## Pt_6 cluster on W(110) with a 1/2 ML (2×1) O overlayer in threefold hollows, energetically best arrangement flat on the substrate
r2SCAN+rVV10 results
remark: the flat form isn't level
d_min(Pt-Pt) in the cluster: 2.73 angstrom
shortest bond length to surface O: 1.96 angstrom
overall charge state of the cluster from Bader charge analysis: -2.36 e
net spin magnetization of the cluster by Hirshfeld partitioning: 0.0 μB
adhesion energy relative to the free cluster frozen in its supported geometry (positive = bound): 20.99 eV